Simulation summary

According to PBEsol ΔSCF on HSE06 geometries, an added Si atom (bonded to 1 O at 1.70 Å and 1 As at 2.50 Å with an angle of 103°; 0.2 Å into the In0.5Ga0.5As from the interface) at a Ga dangling bond (backed by two As and one O) with Si in place of the Ga (charge 0; 0.2 Å into the In0.5Ga0.5As from the interface) in a stack of Al<sub>2</sub>O<sub>3</sub>/cation-terminated In<sub>0.5</sub>Ga<sub>0.5</sub>As(001) (remark: atoms' shifts narrowly missed their lab check; one small model of the interface; the alloy is an ordered stand-in) has a silicon 2p core-electron binding energy (ref. In<sub>0.5</sub>Ga<sub>0.5</sub>As VBM, single-line experimental calibration) of 100.53 eV.